DFT results

According to r2SCAN+rVV10, the reaction SiCl2(g) + H* → SiHCl2* (insertion in a surface bond) at a surface Si atom on Si(001)-(2×1):H at an in-plane strain of +1.5% (surface cell area 2.44 nm²) (remark: not checked against measurements) has an adsorption energy before reaction (negative if bound) of -0.67 eV and a reaction energy (from the separated reactants to the product) of -2.04 eV. At the DFT-r2SCAN level, MoSi2 in I4/mmm, tetragonal (remark: not checked against measurements) shows a bulk ballistic conductance per area at 300 K (along [1-1-1]) of 0.135 ×10¹⁵ S/m². At the r2SCAN+rVV10 level, tricarbonyl(trimethylenemethane)ruthenium adsorbed on a full inhibitor layer of trimethoxy(propyl)silane (bound by Si(nPr)(OMe)3 + H* → SiC5H13O2* + CH4O; 2.0 per nm²), less one molecule per cell, on amorphous TiO2 with 4.1 OH/nm² (1.46 nm² surface unit cell) (remark: not checked against measurements; one patch of a glass that a learned potential made) shows a molecular adsorption energy (negative if bound) of -0.82 eV. According to DFT-r2SCAN, cleavage along the (100) plane of Au in Fm-3m, cubic (bulk interplanar distance at the cut d = 2.06 Å) (remark: not checked against measurements) has a relaxed work of separation (both faces together, in the 1×1 cell) of 2.10 J/m², a rigid work of separation (both faces together, unrelaxed) of 2.11 J/m², a peak traction (in rigid separation) of 14.7 GPa, an opening at the peak traction of 0.53 Å and a rigid work of separation per broken bond of 0.28 eV. According to ωB97M-V//ωB97X-D3(BJ), the gas-phase dissociation InMe(nBu) → In(nBu) + CH3 (remark: not checked against measurements) has a bond dissociation energy at 0 K of 1.18 eV. At the detailed balance with unit sticking on optB88-vdW//rev-vdW-DF2 level, MoO2I adsorbed on Si-terminated Mo5Si3(110) (remark: the same calculation in rev-vdW-DF2 missed its lab check on binding energies) shows a log10 of the desorption rate constant in s⁻¹ (200 °C) of -26.9, a log10 of the desorption rate constant in s⁻¹ (300 °C) of -18.9 and a log10 of the desorption rate constant in s⁻¹ (400 °C) of -13.2. At the DFT-PBEsol level, rock salt GaN (at the equilibrium lattice parameters) shows a lattice constant a of 4.220 Å. According to DD-RSH-CAM, arsenic at the nitrogen position (AsN) in ordered Sc0.125Al0.875N in Cm, monoclinic (ordered alloy, Wyckoff position 2a, coordinated by 4 Al at an average distance of 1.94 Å) has a transition level above valence band (+1/0) of 1.85 eV and a transition level below conduction band (+1/0) of 4.17 eV. At the optB88-vdW//rev-vdW-DF2 level, OC(O)C(O)CC(O)O* dissociation to OC(O)CC(O)CO* + O* at the (111) surface of copper (remark: the same calculation in rev-vdW-DF2 missed its lab check; a lower path, on which other bonds change too, may exist) shows an activation barrier from the adsorbed reactant of 1.27 eV. At the DFT-r2SCAN level, Al-site S at the commensurate NiAl(110)/TaN(0001) heterointerface, with TaN in the WC structure type and Ta-terminated (1 solute per 1.51 nm², 13:20 surface unit cell match, twist angle 16.1°, TaN strain 1.5% and -0.6%) (remark: this method missed its lab check; an idealized interface, with no sites tried inside the TaN; the host has moments that may be an artifact; the conductor would break within itself first) shows a Rice-Wang change in the work of separation per solute atom (negative if embrittling) (solute on the NiAl fracture surface) of -0.06 eV and a change in the work of separation per area (solute on the NiAl fracture surface) of -0.01 J/m². According to transition-state theory on ωB97M-V//r2SCAN+rVV10, the reaction O-[C3H9Si]* + MoO2Cl2 → O-MoOCl2(O[C3H9Si])* at a full inhibitor layer of (dimethylamino)trimethylsilane (bound by SiMe3(NMe2) + H* → SiC3H9* + C2H7N; 2.7 per nm²) on amorphous Al2O3 with 7.2 OH per nm² (1.11 nm² cell, gas at 10 Pa) (remark: not checked against measurements; one patch of a glass that a learned potential made; the slab has a lower form; with estimated vibrations) has a log10 of the rate constant of the reaction from the adsorbed state in s⁻¹ (400 °C) of 2.9. At the DFT-HSE06 level, tantalum at the silicon position (TaSi) in 4H-SiC in P63mc, hexagonal (most stable configuration of each charge state) (remark: not checked against measurements) shows a transition level above valence band (+1/0) of 2.50 eV, a pressure coefficient of the transition level's height above the valence band (+1/0) of 7 meV/GPa and a pressure coefficient of the transition level's depth below the conduction band (+1/0) of -5 meV/GPa.